Within SCAN+rVV10, CaPtPdGa2 (#119) is found to have a density of states within about 0.4 eV of the Fermi level of 0.432 states/eV per atom. YGa4Al (#51) was studied in HISS, where its density of states within about 0.4 eV of the Fermi level equals 0.298 states/eV per atom. The Mg_Ti defect in rhombohedral BaTiO3 (1 in 7) was studied in WC, where its calculated widest gap near the Fermi level equals 2.251 eV and its calculated gap between filled and empty levels equals 0.000 eV. Experiment gives undoped BaTiO3 (perovskite, P4mm) a band gap of 3.3 eV (approximate). Within DFT-r2SCAN, the neutral Cu_i defect in LaSc3O6 (#146) (40-atom cell, from the pure elements) is found to have a formation energy of 4.53 eV. Within DFT-PBEsol, ordered Sr0.5Ca0.5O2 (#12) is found to have a formation energy of -1.99 eV per atom. ZrOHBr (#160) was studied in HSE06+D3, where its hole mass (harmonic mean over directions) equals 1.775 m_e. Within DFT-HSE06, the (10-11) facet of MgNi6Ga8 (#148) (11.2 Å film) is found to have a density of states within about 0.2 eV of the Fermi level of 0.257 states/eV per atom. The Al_Ge defect (4-fold site) in SrAu2Ge2 (#67) (1 in 12) was studied in DFT-HSE06, where its substitution energy equals -0.56 eV. Within DFT-r2SCAN, kagome KV3Sb5 is found to have a density of states within about 0.4 eV of the Fermi level of 0.565 states/eV per atom. The Cu_Si defect in CsCl-type FeSi (1 in 16) was studied in DFT (LDA) (remark: doubtful: it includes the strain energy of another functional's geometry), where its substitution energy equals 1.14 eV. A 2D slab of CdMn2Br6 (#162) (2 layers) was studied in BEEF-vdW, where its mean electron effective mass equals 1.75 electron masses. La3Ir3Ga2 (Cmcm) was studied in DFT-PBEsol (remark: without LO-TO splitting), where its highest zone-center phonon frequency equals 200 cm⁻¹.